Simulation summary

Q: What does HSE06 hybrid DFT give for RuSiTi (Pnma) (-1% uniaxial strain along [010]) (remark: doubtful: the average over energy may be far from the value at the Fermi level itself, and can even change the other way)?
A: The DOS near E_F (about ±0.4 eV) is 0.181 states/eV per atom.

Task: estimate the BEEF-vdW result for Ag3AuIn8 (Ibam).
Answer: DOS near E_F (about ±0.4 eV) 0.367 states/eV per atom

Task: estimate the OFR2 result for VSiC2 (P3m1) (+0.5% uniaxial strain along [11-20]).
Answer: DOS near E_F (about ±0.4 eV) 0.370 states/eV per atom

Q: What does DFT-LDA give for BFe3 (I-42m) (-3.6% biaxial strain in the (100) plane)?
A: The DOS near E_F (about ±0.4 eV) is 1.204 states/eV per atom, the spin polarisation of the electronic states near the Fermi level is 7.46 % and the largest local spin magnetic moment μ_spin is 1.392 μB.

Q: What does BEEF-vdW give for AgCuNi12Pd2 (Cmmm)?
A: The DOS near E_F (about ±0.4 eV) is 1.393 states/eV per atom, the spin polarisation of the electronic states near the Fermi level is -65.11 % and the largest local spin magnetic moment μ_spin is 0.660 μB.

Task: estimate the r2SCAN-L result for Ca3RuS6 (R-3c).
Answer: DOS near E_F (about ±0.4 eV) 0.674 states/eV per atom

Task: estimate the PBEsol+SOC result for AlCo7RuTa3 (P3m1).
Answer: DOS near E_F (about ±0.4 eV) 1.312 states/eV per atom, largest local spin magnetic moment μ_spin 0.428 μB and maximum absolute site-resolved orbital moment m_orb 0.028 μB

Q: What does TM give for AgAu3Pd20 (I4/mmm)?
A: The DOS near E_F (about ±0.4 eV) is 1.449 states/eV per atom.

Task: estimate the HSE12 result for Au6BiIn5 (R32) (+3% uniaxial strain along [1-100]).
Answer: DOS near E_F (about ±0.4 eV) 0.295 states/eV per atom, E_strained − E_unstrained 1.767 meV per atom and uniaxial tensile stress (negative in compression) 1.168 GPa

Q: What does DFT (PBEsol) give for AlGaNi3Ta (Pmma)?
A: The DOS near E_F (about ±0.4 eV) is 0.669 states/eV per atom and the ΔE vs. Pmmm order is 0.971 meV per atom.

Q: What does r2SCAN meta-GGA give for PSeSiTeY4 (Imma) (C2/m order with 100% unlike pairs)?
A: The DOS near E_F (about ±0.4 eV) is 0.241 states/eV per atom and the ΔE vs. P2/m order is 74.67 meV per atom.

Measurements on Fe (γ (fcc), Fm-3m) find an ordered moment of 0.7 μB (for Fe, approximate, metastable γ-Fe at low temperature).
Task: estimate the MS-B86bl result for Fe (Fm-3m) (spins up-up-down-down).
Answer: DOS near E_F (about ±0.4 eV) 0.978 states/eV per atom and largest local spin magnetic moment μ_spin 1.993 μB